hybrid DFT (HSE06) gives the P-Ga pair (P(Si)–Ga(Si)) in α-quartz SiO2 in #154 (charge -1, spin 1/2, about C1 symmetry, nucleus: O with 1 P at 1.54 Å and 1 Ga at 1.83 Å, 1.54 Å from the atom with the most spin) (remark: this charge is never the stable one) an isotropic ¹⁷O HFCC of -16.5 MHz, an anisotropic part b of the ¹⁷O hyperfine interaction (A∥ = a_iso + 2b) of -6.46 MHz, an eQV_zz/h at the ¹⁷O nucleus of -7.17 MHz, an EFG asymmetry parameter η of 0.47, a Voronoi atomic spin population ρ of 0.036 electrons and a s contribution to the site's PAW-sphere spin magnetisation of 0.002 electrons.

r²SCAN on HSE06 geometries predicts that Ru in an interstitial position (Ru(i)) in monoclinic HfO2 in #14 (charge +2, spin 1, about Ci symmetry, nucleus: O with 4 Hf at 2.18 to 2.29 Å, 2.64 Å from the atom with the most spin, mean of 2 alike) (remark: the ground state is unsure; in a test radical the isotropic part was over 25% off the all-electron value) has an isotropic ¹⁷O HFCC of -23.8 MHz and an anisotropic part b of the ¹⁷O hyperfine interaction (A∥ = a_iso + 2b) of -5.41 MHz.